We ran r²SCAN on r²SCAN+rVV10 geometries on the reaction Si-O + HCl → Si-Cl + H-O of one molecule with one Si-O bond in amorphous SiO2 of ordinary density, built by bond switching (at one 1.63 Å bond picked for a low product, with the attacked Si bonded to 4 O, and the leaving O to 2 Si at an angle of 130° to the bond) (remark: the same calculation in r2SCAN+rVV10 missed its lab check on reaction energies; the glass is a bond-switching model) and found that its ΔE_rxn (vs. free molecule + empty glass, negative = favourable) is 0.04 eV.
We ran optB88-vdW//rev-vdW-DF2 on the reaction SiH3CH3* → CH3* + SiH3* on Si-terminated CoSi2(111) precovered with 5.4 CH3 per nm² (simulation cell of 1.12 nm² in the surface plane) (remark: not checked against measurements; the surface itself rearranges; the layer rearranges into a lower form than its reference) and found that its reaction energy with each species adsorbed separately is -0.75 eV.